Cd6SnSb in P4/mmm, substitutional lead impurity at the cadmium site (next to 8 Cd and 2 Sb), x_Pb = 16.7% by r2SCAN meta-GGA -> mean distance between the dopant and its 10 nearest neighbours 3.276 Å